Calculated properties

Q: What does PBEsol + Landauer transport give for Ru at the Σ11 STGB (boundary plane (113), tilt axis [1$\bar{1}$0]) in fcc Cu (taking the place of copper atoms, 4.72 solute atoms per square nanometre) (remark: the same calculation in r2SCAN missed its lab check on pure metals' clean boundaries; the solute hardly binds there; the solute's site lies off the boundary plane; may not be converged)?
A: The Δγ$_{GB}$ (specific resistance change from the clean GB) is 0.543 fΩ m², the specific resistance (resistance × area) is 0.608 fΩ m², the mean electron reflection probability is 40.9 % and the conductance per area from the Landauer formula is 0.6718 ×10¹⁵ S/m².

Q: What does r²SCAN + Landauer transport give for the N-doped (10$\bar{1}$3)[1$\bar{2}$10] symmetric tilt grain boundary in hcp Ru (interstitial segregant, 4.5 atoms/nm² of boundary) (remark: this method missed its lab check on pure metals' clean boundaries; may not be converged)?
A: The Δγ$_{GB}$ (specific resistance change from the clean GB) is 0.133 fΩ m², the specific resistance (resistance × area) is 0.452 fΩ m², the mean electron reflection probability is 44.3 % and the conductance per area from the Landauer formula is 0.9809 ×10¹⁵ S/m².

Q: What does r²SCAN + Landauer transport give for Ru_Cu substitution at the (101)[010] STGB in θ-CuAl$_2$ (4.34 solutes per nm² of boundary) (remark: this method missed its lab check on pure metals' clean boundaries; a lower structure of the clean boundary exists; may not be converged)?
A: The Δγ$_{GB}$ (specific resistance change from the clean GB) is 0.794 fΩ m², the specific resistance (resistance × area) is 1.46 fΩ m², the mean electron reflection probability is 58.8 % and the conductance per area from the Landauer formula is 0.4023 ×10¹⁵ S/m².

Q: What does PBEsol + Landauer transport give for P at the Σ13(431)[$\bar{1}$11] symmetric tilt GB in bcc Mo (taking the place of molybdenum atoms, 0.99 solute atoms per square nanometre) (remark: the same calculation in r2SCAN missed its lab check on pure metals' clean boundaries; may not be converged)?
A: The Δγ$_{GB}$ (specific resistance change from the clean GB) is 0.080 fΩ m², the specific resistance (resistance × area) is 0.850 fΩ m², the mean electron reflection probability is 51.1 % and the conductance per area from the Landauer formula is 0.6008 ×10¹⁵ S/m².